Simulation summary

We ran r²SCAN+rVV10 on a full inhibitor layer of acetylacetone (enol) (bound by Hacac + OH* → C5H7O2* + H2O) on amorphous Ta2O5 with 4.7 OH per nm² (1.27 nm² cell, 3.1 molecules per nm²) (remark: one patch of a glass that a learned potential made; the slab has a lower form) and found that its highest occupied level of the slab (relative to vacuum) is -5.22 eV and its lowest unoccupied level of the slab (relative to vacuum) is -2.57 eV. When a Ti–vacancy defect pair (Ti_Zn–V_Zn) in wurtzite zinc(II) oxide (lowest-energy structure on the migration pathway) is calculated with DFT-r2SCAN (remark: a rival form or path lies close; not checked against measurements), the lowest principal value of the elastic dipole (positive if it expands the crystal) (charge 0) is 1.0 eV, the middle principal value of the elastic dipole (positive if it expands the crystal) (charge 0) is 3.0 eV and the highest principal value of the elastic dipole (positive if it expands the crystal) (charge 0) is 3.8 eV. When an O vacancy holding one H in amorphous Ga-Zn oxide (Ga:Zn = 1:5) (mean over sites) is calculated with DFT-r2SCAN (remark: a learned potential made the glass; not checked against measurements), the reaction energy per H of filling the vacancy from H2 gas (negative if favourable) (charge 0 when empty and +1 when filled, Fermi level at the conduction band minimum) is -0.51 eV and the reaction energy per H of filling the vacancy from H2 gas (negative if favourable) (charge +2 when empty and +1 when filled, Fermi level at the conduction band minimum) is -0.86 eV. When H in the symmetric tilt Σ3(112)/[1-10] GB of fcc Rh (solute concentration at the boundary of 1 atom/0.71 nm²) is calculated with DFT-r2SCAN (remark: only its sign was checked against measurements), the Rice-Wang change in the work of separation per solute atom (negative if embrittling) (solute left where the cleavage finds it) is -0.52 eV and the change in the work of separation per area (solute left where the cleavage finds it) is -0.12 J/m². We ran RPBE on the SiH4 adsorption complex on clean Ti(0001) (coverage 0.84 per nm², reacted: split into SiH (on Ti) and 3 × H (on Ti), 3 Si-H bonds opened) (remark: the slab's magnetism is unchecked) and found that its shortest bond from adsorbate Si to surface Ti is 2.55 Å. We ran DFT-r2SCAN on an O atom (bonded to 4 Zn; 3.15 Å from the defect) at interstitial H (charge -1; as H on metal; nearest metals In at 1.8 Å, Zn at 2.7 Å, Zn at 2.7 Å, Ga at 2.9 Å and Ga at 3.3 Å) in amorphous InGaZnO4 with a low mass density of 5.24 g cm⁻³ (remark: not checked against measurements; a learned potential made the glass; usually not the lowest form at this charge; without the cell's charged background, about 0.2 eV higher per unit of positive charge; with the core hole its sign may differ) and found that its initial-state O 1s binding-energy shift (relative to its element's mean in the defect-free film) is 0.18 eV and its initial-state O 1s binding-energy shift (relative to the same atom without the defect) is -0.12 eV. We ran DFT-r2SCAN on Zr2Ni3Si4 (Cmce) (r2SCAN structure, axes a < c < b) and found that its mean Fermi velocity is 4.02 ×10⁵ m/s. When the reaction CH3C(O)CHC(CH2)O(a) → CH3C(O)CHCCH2(a) + O(a) on IrSi(011), Si termination, b < a < c axis convention is calculated with rev-vdW-DF2 (remark: this method missed its lab check), the activation barrier from the adsorbed reactant is 1.42 eV. When the gas-phase dissociative electron attachment e⁻ + RuCp(SiH3)(CO) → RuCp(CO) + SiH3⁻ is calculated with B2GP-PLYP-D3(BJ)//ωB97X-D3(BJ) (remark: not checked against measurements), the thermochemical threshold energy at 0 K is 2.59 eV. We ran HSE06-D3(BJ)//r²SCAN+rVV10 on the reaction [C5H7O2]* + Mo(C6H6)2 → [C5H7O2]Mo(C6H6)* + C6H6 at a full inhibitor layer of acetylacetone (enol) (bound by Hacac + OH* → C5H7O2* + H2O; 3.6 per nm²) on amorphous Al2O3 surface bearing 7.2 OH groups per nm² (1.11 nm² periodic slab model) (remark: not checked against measurements; a structure isn't fully relaxed; one patch of a glass that a learned potential made; the slab has a lower form) and found that its reaction energy (from the separated reactants to the separated products) is 1.52 eV. When one NH3 molecule in amorphous organosilicate dielectric (SiCOH) averaging 0.33 methyl groups per silicon atom (simulated as Si30C10O55H30) is calculated with transition-state theory on r²SCAN+rVV10 (remark: not checked against measurements; the glass is a bond-switching model; uncertain by an order of magnitude or more; a real film may be far more permeable; in some cells what the saddle joins is unconfirmed, or a lower path may be missing, or the top is approximate, as no saddle converged), the log10 of the permeability in mol/(m s Pa) (dilute gas, 200 °C, median over 5 cells) is -17.9 and the log10 of the permeability in mol/(m s Pa) (dilute gas, 400 °C, median over 5 cells) is -16.9. We ran PBE0-D3(BJ)//ωB97X-D3(BJ) on the gas-phase dissociative electron attachment e⁻ + AlH(SiMe3) → AlH + SiMe3⁻ (remark: not checked against measurements) and found that its thermochemical threshold energy at 0 K is 0.92 eV. We ran rev-vdW-DF2 with HSE06 band edges on W substituting for Mg in tetragonal magnesium difluoride (Δμi = 0 for all elements, relative to the elemental phases) (remark: not checked against measurements) and found that its formation energy with Fermi level in mid gap is 6.85 eV and its most stable charge with Fermi level in mid gap is 1 e. When AlH2(N(CH3)2) surface species on Al/Sc-terminated Al3Sc(111) is calculated with rev-vdW-DF2, the longest Al-H bond length within the adsorbate is 1.67 Å. We ran rev-vdW-DF2 with HSE06 band edges on Nb on Ga's site in α-Ga2O3 (R-3c) (with the pure elements as reservoirs) (remark: not checked against measurements) and found that its formation energy with Fermi level in mid gap is -2.97 eV and its most stable charge with Fermi level in mid gap is 2 e. When gaseous TaF4(NHtBu)⁻ (doublet, anion of: (tert-butylamido)tetrafluorotantalum) is calculated with ωB97X-D3(BJ), the zero-point energy is 3.962 eV. We ran DFT-PBEsol on the band of the antisymmetric deformation of CH3 bonded to N (8 modes per cell) at the reacting site after the step Si-H* + HfCp(NMe2)3 → Si-Hf(C5H5)(NMe2)2* + HNMe2 on 2×1-reconstructed (100) face of silicon with one hydrogen atom chemisorbed on every dimer atom (slab model with a cell area of 1.2 nm²) (remark: not checked against measurements; the product may have lower forms; rough, from few k-points) and found that its infrared intensity (per cell, summed over both in-plane directions) is 63 km/mol. We ran r²SCAN+rVV10 on the reaction Mo(MeCp)(CO)2(NO) → Mo(MeCp)(CO)2* + NO* (Mo(MeCp)(CO)2(NO) = dicarbonyl(methylcyclopentadienyl)(nitrosyl)molybdenum) on bare Pt(111) slab (1.07 nm² periodic slab model) (remark: its electronic state is in doubt) and found that its Bader charge of the reacting Pt atom at the transition state is 0.20 e, its Bader charge of the reacting Mo atom at the transition state is 1.46 e and its Bader charge of the reacting N atom at the transition state is 0.17 e. We ran B2GP-PLYP-D3(BJ)//ωB97X-D3(BJ) on the gas-phase ion-pair formation e⁻ + Rh(CO)3(NO) → Rh(CO)2(NO)⁻ + CO⁺ + e⁻ (remark: not checked against measurements; the double hybrid and the other functionals disagree; spin-contaminated) and found that its thermochemical threshold energy at 0 K is 14.06 eV. We ran r²SCAN+rVV10//rev-vdW-DF2 on solid C12H27B (SMILES CC(C)(C)B(C(C)(C)C)C(C)(C)C) (molecular crystal, space group P63) (remark: the same calculation in rev-vdW-DF2 missed its lab check on differences between like compounds; melting and decomposition are ignored) and found that its log10 of the vapor pressure in Pa (0 °C) is -0.1, its log10 of the vapor pressure in Pa (25 °C) is 1.2, its log10 of the vapor pressure in Pa (50 °C) is 2.2, its log10 of the vapor pressure in Pa (100 °C) is 3.8 and its sublimation temperature at a vapor pressure of 1 Torr is 322 K. We ran r²SCAN+rVV10 on polar orthorhombic Hf0.5Zr0.5O2 (space group 29) with cation-site Y at 6.25% and compensating O vacancies on 1.56% of the O sublattice ((111) epitaxial film, -2% biaxial strain, alloy modeled by one Hf15Zr15Y2O63 SQS) and found that its density is 8.191 g/cm³ and its effective polar phonon frequency is 314 cm-1. When the reaction RuH(PF3)3* → RuH(PF3)2* + PF3* on Ru(0001) is calculated with r²SCAN+rVV10//rev-vdW-DF2 (remark: this method puts whole depositions too far uphill; a bond is so stretched that an adsorbate may be little more than its pieces; a ligand is bound by another atom than usual), the reaction energy (each species adsorbed separately) is -0.31 eV. We ran CCSD(T)//ωB97X-D3(BJ) on dissociative electron ionisation of an isolated OsO2F molecule into OsOF⁺, atomic oxygen and 2 outgoing electrons (remark: not checked against measurements; some of this molecule's thresholds have a large triples correction; a ground state's spin is unsure) and found that its thermochemical threshold energy at 0 K is 15.63 eV. When the gas-phase reaction Si(CH3)3(NHSi(CH3)3) + Si(NH2)(OSiH3)3 → Si(CH3)3(NHSi(OSiH3)3) + Si(CH3)3(NH2) (second reactant: a molecular model of an amino group on oxide; surface modeled: silicon oxynitride) is calculated with ωB97M-V//ωB97X-D3(BJ), the Eckart tunneling factor at the highest transition state (100 °C) is 1, the Eckart tunneling factor at the highest transition state (200 °C) is 1, the Eckart tunneling factor at the highest transition state (300 °C) is 1 and the Eckart tunneling factor at the highest transition state (400 °C) is 1. We ran r²SCAN on HSE06 geometries on Fe substituting for Si in α-quartz silicon dioxide (charge -1, spin 5/2, about C2 symmetry, nucleus: Fe with 4 O at 1.83 to 1.84 Å, part of the defect and with the most spin) and found that its net spin on the atom (in its Voronoi cell) is 4.151 electrons. We ran optB88-vdW//rev-vdW-DF2 on the reaction 5 MoI4(g) + 38/3 SiH3Cl(g) → Mo5Si3(s) + 20/3 SiClI3(g) + 3 SiCl2(g) + 19 H2(g) (remark: this method missed its lab check, putting depositions too far uphill) and found that its electronic reaction energy is -6.32 eV, its reaction free energy with each gas at 1 bar (200 °C) is -11.87 eV, its reaction free energy with each gas at 1 bar (300 °C) is -12.87 eV and its reaction free energy with each gas at 1 bar (400 °C) is -13.89 eV. We ran DLPNO-CCSD(T)/CBS//B3LYP-D4 plus ωB97M-V/SMD solvation on the aqueous reaction H2O2 + Si(OH)3(N(SiH3)2) → Si(OH)3(OOH) + SiH3(NHSiH3) (undissociated molecules at 1 mol/L in pure water, no explicit solvent) (remark: checked against only a few measurements) and found that its Gibbs energy of reaction at 25 °C is -16.7 kJ/mol. When substitutional H on the Te site in freestanding 2H-MoTe2 monolayer is calculated with dielectric-dependent range-separated hybrid r²SCAN, the most stable charge with Fermi level in mid gap is 0.00 e, the highest stable charge is 1 e and the lowest stable charge is -1 e. When the dissociation of adsorbed NC(O)O into adsorbed CO2 and N on Cu(111) is calculated with optB88-vdW//rev-vdW-DF2 (remark: the same calculation in rev-vdW-DF2 missed its lab check), the activation barrier from the adsorbed reactant is 0.49 eV. When an isolated slab of 6 cation layers cleaved from bulk brookite TiO2 parallel to (100) (Miller indices referred to a 9.2 × 5.4 × 5.1 Å cell, 3 H2O adsorbed per 28 Å² surface cell on each side) is calculated with r²SCAN+rVV10 (remark: not checked against measurements), the spacing between cation layers 1 and 2 (counted from the surface, mean of both faces) is 2.326 Å, the spacing between cation layers 2 and 3 (counted from the surface, mean of both faces) is 2.215 Å and the spacing between cation layers 3 and 4 (counted from the surface, mean of both faces) is 2.352 Å. When gaseous TiCl (name: titanium monochloride) is calculated with B2GP-PLYP-D3(BJ)//ωB97X-D3(BJ) (remark: the doublet is spin-contaminated, so the true gap may differ much), the electronic energy of the doublet relative to the quartet is 0.39 eV. When one Re atom on defect-free freestanding single-layer 1T-PtS2 is calculated with HSE06+rVV10 on r²SCAN+rVV10 geometries (remark: the same calculation in r2SCAN+rVV10 missed its lab check; may not be converged; a second code binds it more weakly), the binding energy (at its deepest site, against the free atom, positive if bound) is 4.33 eV and the energy relative to the free atom (at the transition state for passing through) is -2.83 eV.